Calculated properties

We ran r2SCAN on monoclinic Ru4O9 [C2/c, monoclinic] and found that its K0 is 203 GPa.